formula  symmetry  case  functional  remark  result
Nb6CuAsP  P-6  +1.2% biaxial strain in the (0001) plane  r2SCAN+SOC  -  near-Fermi-level density of states (DOS, window half-width ≈ 0.2 eV) 0.841 states/eV per atom; E_strained − E_unstrained 3.306 meV atom⁻¹; average of the two in-plane principal stresses (tension taken as positive) 2.734 GPa
Ag2MgSnSe2Te2  C2  -  PBEsol  -  heat of formation -0.34 eV/atom
W4ReMo3Sn4  Amm2  +1.5% biaxial strain in the (100) plane, other dimensions held  HSE06  -  theoretical bandgap 0.00 eV
Ruddlesden–Popper Li2SrNb2O7  I4/mmm, tetragonal  (001) plane strained biaxially by -0.5%  HSE06  -  theoretical minimum direct energy gap 3.519 eV; E_strained − E_unstrained 0.695 meV atom⁻¹; average of the two in-plane principal stresses (tension taken as positive) -1.776 GPa
TiCoSi  P-62m, hexagonal  (10-10) plane strained biaxially by -4.5%  TM  -  near-Fermi-level density of states (DOS, window half-width ≈ 0.2 eV) 0.779 states/eV per atom
MgNi2O3  Immm, orthorhombic  -  PBEsol  not the ground state  near-Fermi-level density of states (DOS, window half-width ≈ 0.4 eV) 0.400 states/eV per atom; spin polarization P close to the Fermi level -5.76 %; largest local spin magnetic moment μ_spin 1.434 μB
Zr4C2AsSe  P-6m2, hexagonal  -  r²SCAN  -  calculated density 6.832 g/cm³; ⟨dNN⟩ 2.458 angstrom; a-axis lattice constant 3.479 angstrom; lattice parameter c 12.59 angstrom; avg. NN distance at the Zr site (3 neighbors) 2.356 angstrom
Mg2GdAg  I4/mmm, tetragonal  3 GPa  vdW-DF2  -  cell volume per atom 22.1 Å^3/atom